First-principles data

We ran r2SCAN on Bi(Si) in Ta₄SiSe₈ in No. 216 (1 in 4) and found that its cell parameter a is 10.48 Å, its average distance from the impurity site to the 4 nearest atoms is 2.778 Å and its relative change in volume per atom is 2.267 %.
We ran r2SCAN on neutral Vac(Pd) in YPdAuIn in No. 216 (32-atom cell) and found that its average nearest-neighbor outward relaxation at the defect site is 0.002 Å and its greatest distance moved by any host atom is 0.057 Å.
We ran r2SCAN+rVV10 on Fe₃Ga₂Si₄ in No. 63 (remark: doubtful: it includes the strain energy of another functional's geometry) and found that its ΔEf is -0.17 eV/atom.
We ran LAK on PtTiAl₃ in No. 156 and found that its DOS within ~0.4 eV of EF is 0.587 states/eV per atom.
We ran r2SCAN on Sb substituting for Fe in Na6FeS4 in P63mc (1 in 4) and found that its total spin magnetic moment of the cell is 11 μB and its largest atomic spin magnetic moment is 3.207 μB.
When a neutral Co-on-Zr antisite in ZrCo3Si2 in P6/mmm (36-atom cell) is calculated with r2SCAN, the average nearest-neighbor outward relaxation at the defect site is -0.026 Å and the greatest distance moved by any host atom is 0.175 Å.
We ran r2SCAN on Zr(Y) (next to 3 S, 1 Se and 2 Si) in Y₄SiSeS₂ in No. 10 (1 in 16) and found that its cell parameter a is 6.901 Å, its b-axis lattice constant is 3.992 Å, its c-axis length is 6.980 Å, its average distance from the impurity site to the 6 nearest atoms is 2.779 Å and its relative change in volume per atom is -1.134 %.
We ran rev-vdW-DF2 on Cr substituting for Mo in CaMo2O4 in Imma (1 in 8) and found that its calculated electronic gap between occupied and empty levels is 0.073 eV.
We ran HSE12 on Mg₂SeI₂ in No. 166 and found that its average electron effective mass is 0.42 m0.
When Hg5S2Se2Te in I-4m2 is calculated with Stillinger-Weber (force field), the softest optical mode frequency at q = 0 (negative if unstable) is 35.28 1/cm.
We ran mBEEF on Te(As) in SrCaCu₂As₂ in No. 164 (1 in 8) (remark: doubtful: it includes the strain energy of another functional's geometry) and found that its substitutional energy is 0.59 eV.
When the Ca₃Ir₄Sn₄ (100) surface in No. 217 (8.0 Å film) is calculated with r2SCAN, the surface formation energy is 1.39 J/m².